Task: estimate the RPBE result for Mg2HfN2 in P-3m1 (compare: mixture).
Answer: volume calculated with the RPBE functional 13.96 Å³ per atom and RPBE formation energy -0.909 eV atom⁻¹